{"compound": "adlayer of CH3O on Si-terminated PtSi(011) (axes b < a < c)", "system": "supercell area of 1.58 nm²", "method": "optB88-vdW//rev-vdW-DF2", "remark": "not checked against measurements; the surface itself rearranges; at best metastable in rev-vdW-DF2; may be far too high, as forms that rebuild the surface were set aside", "mean energy of formation per adspecies at a surface density of 8.9 nm⁻², relative to CH4(g), H2O(g) and H2(g) [eV]": 0.00}
{"compound": "hydrogen interstitial in a-InGaZnO4", "system": "N = 168 atoms, sample 5, E_F − E_CBM = 0, with respect to ½H2", "method": "DFT-r2SCAN", "remark": "a learned potential made the glass; not checked against measurements; includes a lasting rearrangement of the glass", "lowest formation energy over all sites for a hydroxyl next to two trapped electrons at charge -1 [eV]": -0.19}
{"compound": "beta-Si3N4", "system": "substitutional lead on the silicon site, charge state -2", "method": "DFT-r2SCAN", "remark": "such values missed their lab check", "N 1s binding-energy shift from the defect-free crystal in the initial-state approximation (average of 3 atoms 1.9 Å from the defect center) [eV]": -2.17, "N 1s XPS binding energy shift from the pristine host (initial-state approximation, one atom 2.8 Å away from the defect center) [eV]": -3.39, "Si 2p binding-energy shift from the defect-free crystal in the initial-state approximation (average of 4 atoms 2.9 Å from the defect center) [eV]": -1.27, "N 1s XPS binding energy shift from the pristine host (initial-state approximation, one atom 2.9 Å away from the defect center) [eV]": -0.69, "Si 2p binding-energy shift from the defect-free crystal in the initial-state approximation (average of 2 atoms 3.0 Å from the defect center) [eV]": -1.28, "N 1s binding-energy shift from the defect-free crystal in the initial-state approximation (average of 2 atoms 3.5 Å from the defect center) [eV]": -0.66}
{"compound": "intermediate in the aqueous cleavage of the Ge-O bond of GeH2(GeH3)-OH (a cluster model of germanium) by H3PO4", "system": "3 further explicit waters, etchant at 1 mol/L, associative path; at this point: adduct", "method": "ωB97M-V/SMD//B3LYP-D4", "Wiberg index of the scissile Ge–O bond to the leaving group": 0.17, "IAO-derived charge of the germanium center [e]": 0.65, "q_IAO(leaving O) [e]": -0.76}
{"compound": "MgO", "space_group": "Fm-3m", "system": "La on Mg's site", "method": "DFT-r2SCAN", "unpaired electron number in the q = +1 state": 0.0, "unpaired electron number in the q = 0 state": 1}
{"compound": "cubic BaF2", "space_group": "Fm-3m", "system": "brittle cleavage parallel to the (211) crystallographic plane, fluorite structure, cleaved between atomic layers 1.26 Å apart, both surfaces terminated by Ba and F", "method": "HSE06 on r2SCAN geometries", "remark": "not checked against measurements", "relaxed work of separation W_sep in the 1×1 surface cell (both surfaces combined) [J m-2]": 0.906}
{"compound": "O vacancy near the amorphous Al2O3/amorphous InGaZnO4 interface", "system": "0.7 Å into the amorphous InGaZnO4 from interface 2, total charge +2, reaction: H in the O vacancy + H on a nearby anion → the vacancy + H2", "method": "HISS + transition-state theory with a kT/h prefactor", "remark": "one path at one site in one model; may include a change elsewhere in the stack; not checked against measurements", "log10 k_f (k_f in s⁻¹, ZPE-corrected) at 125 °C": -2.0, "log10 k_f (k_f in s⁻¹, ZPE-corrected) at 400 °C": 4.3, "log10 of the backward rate constant in s⁻¹, including ZPE correction, at 125 °C": 8.7, "log10 of the backward rate constant in s⁻¹, including ZPE correction, at 400 °C": 10.6}
{"compound": "BN(C(CH3)(NCH3))(CH3) adsorbed on Co(0001)", "method": "rev-vdW-DF2", "remark": "this method missed its lab check", "energy of formation from BH3(g), NH3(g), CH4(g) and H2(g) [eV]": 1.54}
{"compound": "elementary step CH2* + O* → CH* + OH* on Ru(10-15)", "method": "harmonic transition-state theory on optB88-vdW//rev-vdW-DF2", "remark": "the same calculation in rev-vdW-DF2 missed its lab check on barriers", "lg(k_f/s⁻¹) at 200 °C, site-normalised, unit coverages": 0.1, "lg(k_f/s⁻¹) at 300 °C, site-normalised, unit coverages": 2.4, "lg(k_f/s⁻¹) at 400 °C, site-normalised, unit coverages": 4.0, "log10(k_rev/s⁻¹) at 300 °C, per site at unit coverages": 0.7}
{"compound": "bare monoclinic HfO2(-111) slab", "system": "one impact of a neutral 5 eV F atom, incident along the normal, on a line that passes 0.80 Å from O 1.2 Å below the top and 1.59 Å from Hf 1.2 Å below the top, slab at 0 K, at the moment of the greatest force on the projectile", "method": "PBEsol on r2SCAN geometries", "remark": "not checked against measurements; one trajectory, not a mean", "potential energy referenced to the undisturbed surface and a distant projectile [eV]": 1.45}
{"compound": "Nb", "space_group": "Im-3m", "system": "free-standing 2.97 nm thick (111) film, 31 atomic layers, 300 K, current along [10-1]", "method": "PBEsol + non-self-consistent spin-orbit coupling on rescaled r2SCAN geometries", "remark": "not checked against measurements; a slightly lower magnetic state may exist", "Sharvin conductance per unit width [G₀/nm]": 27.9, "area-normalized ballistic conductance [×10¹⁵ S/m²]": 0.734, "ballistic conductance per area normalized to the bulk value": 0.384, "bulk-normalized conductivity (CRTA, same τ as bulk)": 0.181}
{"compound": "the gas-phase reaction MoOF4 + cyclo[OSiH2OSiH2OSiH2] → MoO(OSiH2OSiH2OSiH2F)F3", "system": "second reactant: a molecular model of a siloxane ring of three Si; surface modeled: silica", "method": "transition-state theory with Eckart tunneling on r2SCAN-D4//ωB97X-D3(BJ) (ωB97X-V for some structures)", "remark": "not checked against measurements", "decadic logarithm of the reaction rate constant in cm³ per molecule per second at 100 °C in the high-pressure limit": -18.2, "decadic logarithm of the reaction rate constant in cm³ per molecule per second at 200 °C in the high-pressure limit": -17.4, "decadic logarithm of the reaction rate constant in cm³ per molecule per second at 300 °C in the high-pressure limit": -16.9, "decadic logarithm of the reaction rate constant in cm³ per molecule per second at 400 °C in the high-pressure limit": -16.5}
{"compound": "single gas-phase pair of neutral Kr and Ir atoms", "system": "for the lowest-energy unrestricted determinant found", "method": "scalar-relativistic r2SCAN", "net unpaired electron count at an internuclear distance of 1.4 Å": 1, "net unpaired electron count at an internuclear distance of 1.5 Å": 1, "net unpaired electron count at an internuclear distance of 1.6 Å": 1, "net unpaired electron count at an internuclear distance of 1.8 Å": 1, "net unpaired electron count at an internuclear distance of 2 Å": 1, "net unpaired electron count at an internuclear distance of 2.2 Å": 1}
{"compound": "amorphous SiO2 with 4.1 OH per nm²", "system": "reaction C2H3O2* + NH3 → AcOH + NH2* at a full inhibitor layer of acetic acid (bound by AcOH + OH* → C2H3O2* + H2O; 3.4 per nm²), 1.45 nm² cell", "method": "r2SCAN+rVV10", "remark": "one patch of a glass that a learned potential made; the slab has a lower form", "r(N–Si) for the bond formed, product structure [Å]": 1.70}
{"compound": "orthorhombic RhSi", "space_group": "Pnma", "system": "freestanding [001]-oriented nanowire, 0.47 nm in diameter,, longitudinal transport at 300 K, one 8-atom Rh4Si4 unit per period", "method": "PBEsol + non-self-consistent spin-orbit coupling on rescaled r2SCAN geometries", "remark": "not checked against measurements; partly reconstructed from the ideal cut", "ballistic-limit conductance (chemical potential shift Δμ = -0.2 eV) [G₀]": 1.82, "ballistic-limit conductance (chemical potential shift Δμ = -0.1 eV) [G₀]": 0.633, "ballistic-limit conductance (chemical potential shift Δμ = +0.1 eV) [G₀]": 0.612, "ballistic-limit conductance (chemical potential shift Δμ = +0.2 eV) [G₀]": 1.74}
{"compound": "monoclinic P21/c HfO2 doped with 3.12% Sn on the cation sites", "system": "no applied stress, one SQS realization with cell contents Hf31SnO64", "method": "r2SCAN+rVV10", "remark": "not checked against measurements", "computed band gap (counting any defect levels) [eV]": 4.37}
{"compound": "sapphire (Al2O3)", "system": "substitutional lanthanum on the aluminum site next to an oxygen vacancy, charge 0, atom: O with 3 Al at 1.83 to 1.92 Å and 1 La at 2.58 Å, 2.6 Å from the defect", "method": "PBEsol ΔSCF on r2SCAN geometries", "remark": "such values missed their lab check", "O 1s BE shift vs. pristine crystal [eV]": -0.65}
{"compound": "CuCl2(001)", "system": "ligand transfer Cl* + HCOOH → HCOO* + HCl, which hands HCOO to a top Cu atom (originally bonded to 4 Cl), 1.67 nm² supercell", "method": "transition-state theory on r2SCAN+rVV10", "remark": "this method missed its lab check on barriers; a lower magnetic state may exist; the saddle may be that of another motion", "log10 of the rate per empty site in s⁻¹ for gas-phase reactant at 1 Torr crossing the barrier at 150 °C": -19.3, "log10 of the rate per empty site in s⁻¹ for gas-phase reactant at 1 Torr crossing the barrier at 250 °C": -15.3, "log10 of the rate per empty site in s⁻¹ for gas-phase reactant at 1 Torr crossing the barrier at 350 °C": -12.6, "common logarithm of the elementary-step rate constant in s⁻¹ at 150 °C, referenced to the adsorbed state": -11.5, "common logarithm of the elementary-step rate constant in s⁻¹ at 250 °C, referenced to the adsorbed state": -7.2, "common logarithm of the elementary-step rate constant in s⁻¹ at 350 °C, referenced to the adsorbed state": -4.2}
{"compound": "amorphous In-Zn oxide (In:Zn = 1:5)", "system": "Zn atom (bonded to 4 O; 3.19 Å from the defect) at an O vacancy (charge 0; the missing O was bonded to 4 Zn; nearest metals Zn at 1.5 Å, Zn at 1.8 Å, Zn at 2.0 Å, Zn at 2.4 Å and Zn at 3.2 Å)", "method": "DFT-r2SCAN", "remark": "not checked against measurements; a learned potential made the glass; with the core hole its sign may differ", "Zn 1s binding energy shift without final-state effects, relative to the Zn average in the defect-free film [eV]": 0.03, "initial-state contribution to the Zn 1s binding energy shift, referenced to the same atom with no defect present [eV]": 0.07}
{"compound": "La-doped monoclinic Hf0.75Zr0.25O2 (P21/c) with La on 6.25% of cation sites and charge-compensating vacancies on 1.56% of O sites", "system": "no applied stress, one SQS realization with cell contents Hf23Zr7La2O63", "method": "DFT-r2SCAN", "average clamped static dielectric constant": 19.1, "lowest principal static κ at fixed strain": 16.0, "intermediate principal static dielectric constant at constant strain": 20.0, "largest principal static dielectric constant at fixed strain": 21.3}
{"compound": "4H-SiC", "system": "substitutional beryllium on the carbon site, 4H, C(k) site, q = -2, free-carrier scattering neglected, directionally averaged", "method": "PBEsol (partly with r2SCAN force constants) + T-matrix and Boltzmann transport", "remark": "the same calculation in r2SCAN missed its lab check on dopants that give free carriers; the defect's scattering is probably a little low; the change in the bonds probably reaches beyond the atoms calculated", "lattice thermal conductivity (LTC) with 1 × 10^17 defects/cm^3 at T = 300 K [W m⁻¹ K⁻¹]": 425, "lattice thermal conductivity κ_L (300 K, 1e18 defects/cm³) [W m⁻¹ K⁻¹]": 420, "k_L (300 K, defect conc. 1e19 cm⁻³) [W m⁻¹ K⁻¹]": 383, "phonon thermal conductivity at 300 K and a defect density of 1 × 10²⁰ cm⁻³ [W m⁻¹ K⁻¹]": 250, "phonon thermal conductivity at 300 K and a defect density of 1 × 10²¹ cm⁻³ [W m⁻¹ K⁻¹]": 109}
{"compound": "AlCl* on W(110)", "system": "supercell area of 1.14 nm²", "method": "rev-vdW-DF2", "remark": "not checked against measurements; at best metastable in rev-vdW-DF2; a forced packing, past saturation", "average chemisorption or physisorption energy per adsorbate at 14.1 per nm², negative if bound [eV]": -1.96}
{"compound": "H-terminated Si(110) except at the reaction site", "system": "reaction SiH4(g) → SiH3* + H* (dissociative adsorption; SiH3 goes to the Ge atom and H to the Si atom) at two bonded surface atoms (bare Si and bare Ge), 1.25 nm² supercell", "method": "rev-vdW-DF2//r2SCAN+rVV10", "remark": "r2SCAN+rVV10 missed its lab check on barriers", "activation energy with respect to the adsorbed reactant [eV]": 0.51, "TS energy vs. separated reactants [eV]": 0.19, "activation energy of the reverse reaction [eV]": 1.95, "overall energy barrier (largest rise from any state to a later one) [eV]": 0.51}
{"compound": "adsorbed Ir monomer on fully Cl-capped Si(111) (one Cl per topmost Si)", "method": "rev-vdW-DF2", "remark": "the same calculation in r2SCAN+rVV10 missed its lab check on barriers; it lies within the top layers, so is no ordinary adatom; the saddle lies beneath the surface", "ΔE_hop, easy direction [eV]": 0.332}
{"compound": "short-circuited metal-ferroelectric-metal capacitor with (001)-oriented Pca21 ZrO2 and IrAl(110) electrodes", "system": "sharp-interface monodomain model, 8 cation planes, IrAl (CsCl prototype) strained to the film's in-plane cell, cubic fluorite reference for P", "method": "r2SCAN+rVV10", "remark": "not checked against measurements", "minimum principal strain of the electrode matched to the film (tensile positive) [%]": 1.7, "highest eigenvalue of the in-plane strain tensor of the electrode matched to the film (tension positive) [%]": 3.6}
{"compound": "the gas-phase reaction [Ga(NHMe)3]2 → 2 Ga(NHMe)3", "method": "r2SCAN-D4//PBE0-D3(BJ)", "remark": "not checked against measurements", "reaction enthalpy for dissociation at 298 K [kJ/mol]": 167.4}
{"compound": "gas-phase dissociative electron attachment e⁻ + HfCp2Br2 → HfCp2Br⁻ + Br", "method": "r2SCAN-D4//ωB97X-D3(BJ)", "remark": "not checked against measurements", "0 K thermochemical limit for the reaction [eV]": 3.42}
{"compound": "cubic BN", "space_group": "F-43m", "system": "boron self-interstitial, charge +2, spin 1/2, about C3v symmetry, nucleus: B with 4 N at 1.53 to 1.60 Å, 2.33 Å from the atom with the most spin, mean of 3 alike", "method": "DFT-HSE06", "remark": "this charge is never the stable one; in a test radical the isotropic part was over 25% off the all-electron value", "¹¹B Fermi contact term A_iso [MHz]": 21.9, "dipolar hyperfine coupling T of ¹¹B (A∥ = a_iso + 2T) [MHz]": 2.53}
{"compound": "gas-phase reaction [SrI2]2 → 2 SrI2", "method": "a collision-limit estimate on ωB97M(2)//PBE0-D3(BJ)", "remark": "not checked against measurements", "log10(k∞,max/s⁻¹) at 200 °C": -5.0, "log10(k∞,max/s⁻¹) at 300 °C": -0.8, "log10(k∞,max/s⁻¹) at 400 °C": 2.1}
{"compound": "amorphous InGaZnO_x (In/Ga/Zn molar ratio 2/1/1)", "system": "O atom (bonded to 1 In and 2 Ga; 3.38 Å from the defect) at interstitial H (charge +1; as a hydroxyl; nearest metals Ga at 2.5 Å, In at 2.7 Å, In at 3.0 Å, In at 3.3 Å and Zn at 3.5 Å)", "method": "LAK on r2SCAN geometries", "remark": "such values missed their lab check; a learned potential made the glass", "¹⁷O C_Q [MHz]": 4.45}
{"compound": "CeMg2Si2-type BaPd2As2", "system": "structure optimized with r2SCAN", "method": "HSE06 + Boltzmann transport with a constant relaxation time", "remark": "the same calculation in r2SCAN missed its lab check on Hall coefficients for a constant mean free path", "weak-field ordinary Hall coefficient at 295 K with the magnetic field along the a axis [×10⁻¹⁰ m³/C]": 3.44, "low-field ordinary R_H (295 K, H ∥ c) [×10⁻¹⁰ m³/C]": -0.495, "ordinary ⟨R_H⟩ (295 K, B → 0, orientation average) [×10⁻¹⁰ m³/C]": 2.13}
{"compound": "hydroxylated cubic bixbyite In2O3(111) at a bridging OH coverage of 3.4 per nm²", "system": "band of the O-H stretch of OH bonded to three In (3 modes per cell), 1.8 nm² surface cell", "method": "r2SCAN+rVV10", "remark": "such values missed their lab check in r2SCAN+rVV10", "intensity-weighted band centre (harmonic) [1/cm]": 3783, "anharmonicity-corrected wavenumber (Morse model) [1/cm]": 3597, "harmonic vibrational frequency upon H-to-D isotopic substitution [1/cm]": 2755}